formula; symmetry; system; theory; remark; result
C1 N2 Ta2 W1; Cm, monoclinic; -; SG4; -; formation energy from the elements -0.86 eV/atom
Nb3Ti2Mo; Amm2; -; PBEsol; -; "speed of sound (longitudinal, polycrystalline) 5.141 km s⁻¹; polycrystalline shear wave velocity 1.960 km s⁻¹; Debye temperature from elastic constants 259.1 K"
As3 Ga3 In1 N1; Pm, monoclinic; +1% isotropic strain within the (010) plane; PBEsol; without LO-TO splitting; highest phonon wavenumber at q = 0 (without LO–TO splitting) 524 cm-1
Ba2 Mg2 S3 Se1; Pmm2, orthorhombic; -; PBEsol; -; static dielectric constant κ 14.1
La4Lu2O9; P3m1; -; PBEsol; -; formation energy from the elements -3.45 eV/atom
As4 Se7 Sn1; P-3m1, trigonal; -; r2SCAN; doubtful: it includes the strain energy of another functional's geometry; formation energy from the elements -0.12 eV/atom
magnesium zinc oxide MgZn4O5; I-4m2, tetragonal; -; r2SCAN; -; formation energy from the elements -1.87 eV/atom
Y4NiCu3 intermetallic; P4/mmm, tetragonal; -; PBEsol; without LO-TO splitting; highest phonon wavenumber at q = 0 (without LO–TO splitting) 179 cm-1
magnesium cadmium zinc oxide MgCdZn3O5; R3m, rhombohedral; -; HSE06; without LO-TO splitting; highest phonon wavenumber at q = 0 (without LO–TO splitting) 644 cm-1
silver boride Ag2B; P63/mmc, hexagonal; -; AM05; -; mean density of states in a window of roughly ±0.2 eV centred on EF 0.341 states/eV per atom
Cs4H4TeS3; Cm; on the lattice of Rb4H4TeS3; PBEsol; -; lowest optical phonon frequency at Γ (imaginary shown as negative) 24.01 cm-1
W5Nb3 intermetallic; P-4m2, tetragonal; -; PET-MAD-S 1.6 (machine-learned potential); -; bulk modulus K 205 GPa
Cd1 Cu2 O8 V2 Zn1; C2/m, monoclinic; +1.5% isotropic strain within the (001) plane; PBEsol; without LO-TO splitting; highest phonon wavenumber at q = 0 (without LO–TO splitting) 813 cm-1
magnesium lead tin telluride MgPbSn2Te4; P2/m, monoclinic; -; r2SCAN; -; lowest optical phonon frequency at Γ (imaginary shown as negative) 13.12 cm-1
Au3 Sb1 Se4; P-43m, cubic; -; PBEsol; -; atomic volume 22.1 A^3/atom
Ge1 La3 Si2 Zn3; R32, rhombohedral; -; r2SCAN+SOC; -; atomic volume 22.8 A^3/atom